DFT results

Ba3Zn2Al4 [C2/m, No. 12] by r²SCAN -> σ_abs/V for a small spherical nanoparticle in water at λ = 400–700 nm 17 μm²/μm³, σ_abs/V for a small spherical nanoparticle in water at λ = 700–1350 nm 6.7 μm²/μm³
Sc3Cu3Ga8 [Immm, No. 71] by r²SCAN -> σ_abs/V for a small spherical nanoparticle in water at λ = 400–700 nm 10 μm²/μm³, σ_abs/V for a small spherical nanoparticle in water at λ = 700–1350 nm 3.6 μm²/μm³
Zr3TiO [Pm-3m, No. 221] by r²SCAN -> σ_abs/V for a small spherical nanoparticle in water at λ = 400–700 nm 14 μm²/μm³, σ_abs/V for a small spherical nanoparticle in water at λ = 700–1350 nm 4.5 μm²/μm³
Zr5Al [P4/mmm, No. 123] by r²SCAN -> σ_abs/V for a small spherical nanoparticle in water at λ = 400–700 nm 15 μm²/μm³, σ_abs/V for a small spherical nanoparticle in water at λ = 700–1350 nm 4.7 μm²/μm³
Sc4CuAg [F-43m, No. 216] by r²SCAN -> σ_abs/V for a small spherical nanoparticle in water at λ = 400–700 nm 21 μm²/μm³, σ_abs/V for a small spherical nanoparticle in water at λ = 700–1350 nm 5.3 μm²/μm³
Sc2Ru5GaB2 [P4/mbm, No. 127] by r²SCAN -> σ_abs/V for a small spherical nanoparticle in water at λ = 400–700 nm 13 μm²/μm³, σ_abs/V for a small spherical nanoparticle in water at λ = 700–1350 nm 6.8 μm²/μm³
BaGa3Al4 [P4/mmm] by r²SCAN -> σ_abs/V for a small spherical nanoparticle in water at λ = 400–700 nm 8.6 μm²/μm³, σ_abs/V for a small spherical nanoparticle in water at λ = 700–1350 nm 2.5 μm²/μm³
W5Mo4Cr [P4/mmm, No. 123] by r²SCAN -> σ_abs/V for a small spherical nanoparticle in water at λ = 400–700 nm 9.7 μm²/μm³, σ_abs/V for a small spherical nanoparticle in water at λ = 700–1350 nm 4.3 μm²/μm³
Sc4CuS2 [Cmcm] by r²SCAN -> σ_abs/V for a small spherical nanoparticle in water at λ = 400–700 nm 24 μm²/μm³, σ_abs/V for a small spherical nanoparticle in water at λ = 700–1350 nm 7.7 μm²/μm³
Cs3Ag2PdBr9 [P-3m1, No. 164] by r2SCAN+rVV10 -> σ_abs/V for a small spherical nanoparticle in water at λ = 400–700 nm 25 μm²/μm³, σ_abs/V for a small spherical nanoparticle in water at λ = 700–1350 nm 20 μm²/μm³
ZrAuZn [Immm, No. 71] by r²SCAN -> σ_abs/V for a small spherical nanoparticle in water at λ = 400–700 nm 15 μm²/μm³, σ_abs/V for a small spherical nanoparticle in water at λ = 700–1350 nm 3.9 μm²/μm³
La2Ge2Se [R-3m] by r2SCAN+rVV10 -> σ_abs/V for a small spherical nanoparticle in water at λ = 400–700 nm 23 μm²/μm³, σ_abs/V for a small spherical nanoparticle in water at λ = 700–1350 nm 5.1 μm²/μm³